Task: estimate the PBE0@PBE result for the (110) surface plane of theta-alumina (8.6 Å film).
Answer: VBM depth below vacuum 8.2 eV

Q: What does HSE03 give for a two-dimensional structure of Sn$_3$Se$_2$S$_2$O$_2$?
A: The VBM depth below vacuum is 6.7 eV.

Task: estimate the PBE+D3 result for the (11$\bar{2}$0) surface plane of Bi$_2$AlGa (space group P3m1) (4.5 Å film).
Answer: VBM depth below vacuum 4.8 eV

Q: What does HSE03 give for the (11$\bar{2}$0) surface plane of SnGe$_2$SSe$_2$ (space group P3m1) (7.9 Å film)?
A: The VBM depth below vacuum is 5.0 eV.

Task: estimate the rev-vdW-DF2 result for a two-dimensional structure of Ag$_2$ReCl$_6$ (space group R$\bar{3}$) (2 layers).
Answer: VBM depth below vacuum 6.3 eV

Task: estimate the r2SCAN meta-GGA result for the (11$\bar{2}$0) surface plane of HfSiC$_2$ (space group P3m1) (6.7 Å film).
Answer: VBM depth below vacuum 3.8 eV

Q: What does DFT (PBEsol) give for the (0001) surface plane of rhombohedral bismuth (space group R$\bar{3}$m) (3.9 Å film)?
A: The VBM depth below vacuum is 4.7 eV.

Q: What does DFT-LDA give for a two-dimensional structure of GST124 (GeSb$_2$Te$_4$) (remark: doubtful)?
A: The VBM depth below vacuum is 4.8 eV.

Q: What does r²SCAN+rVV10 give for the (110) surface plane of niobium nitride (NbN) (space group I4$_1$md) (7.2 Å film)?
A: The VBM depth below vacuum is 2.9 eV.

Task: estimate the rev-vdW-DF2 result for a two-dimensional structure of InB$_2$N$_3$ (space group R$\bar{3}$c) (2 layers).
Answer: VBM depth below vacuum 5.7 eV

Q: What does HSE06@PBE give for the (10-10) surface of wurtzite AlP (space group P63mc) (6.7 Å film)?
A: The VBM depth below vacuum is 6.2 eV.

Task: estimate the rVV10 result for the (110) surface plane of alpha-tin (9.4 Å film, hydrogen-capped).
Answer: VBM depth below vacuum 4.7 eV

Q: What does r2SCAN meta-GGA give for the (100) surface plane of ZrGe$_2$SiO$_8$ (space group Cmmm) (9.3 Å film)?
A: The VBM depth below vacuum is 7.2 eV.

Task: estimate the DFT (PBE) result for the (11$\bar{2}$0) surface plane of AlZnScO$_4$ (space group R3m) (6.5 Å film).
Answer: VBM depth below vacuum 5.4 eV

Q: What does DFT-LDA give for a two-dimensional structure of SnGeSe$_2$ (space group Pmc2$_1$) (1 layer) (remark: doubtful)?
A: The VBM depth below vacuum is 5.0 eV.

Task: estimate the DFT (PBEsol) result for the (11$\bar{2}$0) surface plane of ZrSrO$_2$ (space group R3m) (5.5 Å film).
Answer: VBM depth below vacuum 2.7 eV

Task: estimate the r2SCAN meta-GGA result for the (11$\bar{2}$0) surface plane of Sn$_2$Si$_3$C$_4$Ge (space group R3m) (3.4 Å film).
Answer: VBM depth below vacuum 4.9 eV

Q: What does PBE0@PBE give for a sheet of WMoSe4 (space group Pmma) (4 layers)?
A: The VBM depth below vacuum is 5.4 eV.

Q: What does DFT (PBEsol) give for the (11$\bar{2}$0) surface plane of InScY$_2$N$_4$ (space group R$\bar{3}$m) (8.4 Å film)?
A: The VBM depth below vacuum is 3.4 eV.

Task: estimate the WC result for the (110) surface of LaTaN2O (space group Fmmm) (5.6 Å film).
Answer: VBM depth below vacuum 3.9 eV

Measurements on InP (F-43m) find an ionisation energy of 5.7 eV (sum of gap and electron affinity).
Task: estimate the HSE06@PBE result for the (11$\bar{2}$0) surface plane of WZ indium phosphide (8.4 Å film).
Answer: VBM depth below vacuum 5.8 eV

Q: What does RPBE give for the (100) surface plane of zirconium titanate (ZrTiO$_4$) (space group Pmma) (3.9 Å film)?
A: The VBM depth below vacuum is 6.9 eV.

Q: What does DFT-LDA give for the (010) surface plane of AlB$_2$N$_3$ (space group Cm) (7.9 Å film)?
A: The VBM depth below vacuum is 5.3 eV.

Q: What does WC give for the (010) surface of In2GaAs2Sb (space group Imm2) (12.9 Å film)?
A: The VBM depth below vacuum is 4.6 eV.

Task: estimate the DFT (PBEsol) result for the (11-20) surface of B3As2Sb (space group P3m1) (7.0 Å film).
Answer: VBM depth below vacuum 5.0 eV

Task: estimate the DFT-LDA result for the (010) surface of In2AlP3 (space group Cc) (7.0 Å film).
Answer: VBM depth below vacuum 5.5 eV

Task: estimate the DFT (PBEsol) result for the (110) surface plane of yttrium orthovanadate (YVO$_4$) (space group I4$_1$/amd) (10.1 Å film).
Answer: VBM depth below vacuum 7.6 eV

In experiments on SiO2 (amorphous), the ionisation energy is 9.4 eV.
Task: estimate the PW91 result for the (0001) surface plane of α-quartz silica (9.1 Å film).
Answer: VBM depth below vacuum 8.4 eV

Q: What does DFT (PBEsol) give for the (110) surface plane of PtZrSi (space group F$\bar{4}$3m) (10.7 Å film)?
A: The VBM depth below vacuum is 3.9 eV.

Task: estimate the HSE06@PBE result for the (100) surface plane of SnSi$_3$ (space group C2/m) (13.2 Å film, hydrogen-capped).
Answer: VBM depth below vacuum 5.0 eV

Task: estimate the DFT-LDA result for a sheet of Ga2TeSe (space group R3m) (3 layers) (remark: doubtful).
Answer: VBM depth below vacuum 4.6 eV

Q: What does r2SCAN meta-GGA give for the (11$\bar{2}$0) surface plane of AlBN$_2$ (space group R3m) (8.5 Å film)?
A: The VBM depth below vacuum is 5.2 eV.